{"compound": "scandium-doped ZrO2 in the polar Pca2_1 phase, Sc on 12.5% of cation sites with compensating V_O on 3.12% of O sites", "system": "(111) film, 0% biaxial strain, one Zr28Sc4O62 SQS, lowest-barrier unconstrained switching path found, 32 f.u.", "method": "r2SCAN+rVV10", "remark": "not checked against measurements; the polar phase is strongly distorted", "energy barrier to polarisation reversal, ΔEb [meV per formula unit]": 8.8}